Simulation summary

crystal, system, method, remark, result
Ta6 cluster adsorbed on the bare TiN(111) surface with Ti termination, "lowest-energy isomer identified, without surface reaction", RPBE, "the same calculation in r2SCAN+rVV10 missed its lab check; a larger cell may hold a lower, longer shape; the program warned about an electronic state; the slab's magnetism may be an artefact", "energy per atom to break the cluster up completely into isolated adatoms on the surface 1.13 eV; binding energy of one atom to the rest of the adsorbed cluster, relative to an isolated adatom (positive if bound) 1.73 eV"
adsorbed W2 cluster on fully passivated Si(100)-(2×1) with one Si–OH and one Si–H bond per dimer and every OH on the same side of the dimer row, "most stable structure found, including reactions with the surface", rev-vdW-DF2, "the same calculation in r2SCAN+rVV10 missed its lab check; an atom lies within the surface; it reacts with the surface, and a lower structure may well be missing", "energy per atom to break the cluster up completely into isolated adatoms on the surface 0.56 eV; energy per atom above the bulk-metal reference 3.25 eV; per-atom atomization energy of the supported cluster, to free atoms and the bare surface 5.48 eV"